Simulation summary

compound	space group	theory	result
monoclinic titanium trichloride	C2/c	HSE06	calculated band gap 2.56 eV
TlCaUBr6	P-31c	r²SCAN+U shifted to the HSE06 gap	refractive index at long wavelengths 1.84; electronic permittivity 3.37; refractive index at 589 nm 1.90; birefringence at long wavelengths 0.017; birefringence at 589 nm 0.019; Abbe number 16